Computed values

Within PBEsol, the band of the Si-O stretch of OH bonded to Si (mixed with the bend of OH bonded to Si; motion of the slab's own bonds; the lower in wavenumber of 2 such; one mode per cell) at the reacting site after the step O-HfCl3* + iPrOH → O-HfCl2(OiPr)* + HCl (earlier: HfCl4 binds at O-H and loses Cl as HCl) on α-cristobalite SiO2(101) with 4.9 single silanols per nm² (1.6 nm² cell) (remark: such values missed their lab check in r2SCAN+rVV10; another conformer than in r2SCAN+rVV10; the product may have lower forms) is found to have a wave number (harmonic) of 917 cm⁻¹.
A surface Rh atom (bonded to 9 Rh, and to N and Al of the adsorbate; 0.2 Å above the adsorbate-free surface's top heavy atom; one of 3 alike) beside intact adsorbed Al(NMe2)3 on pristine rhodium (111) substrate (surface concentration Γ = 1.01 nm⁻²) was studied in r²SCAN ΔSCF on r²SCAN+rVV10 geometries (remark: its lab check passed, but had no case like this), where its EB(Rh 3d5/2) (EF = 0, calibrated to one experimental line) equals 307.16 eV, its ΔEB(Rh 3d5/2) relative to the substrate line equals -0.06 eV, its Rh 3d5/2 CLS in the initial-state approximation, relative to the substrate peak equals -0.26 eV and its core-hole screening contribution to the Rh 3d5/2 BE shift relative to the substrate signal equals 0.20 eV.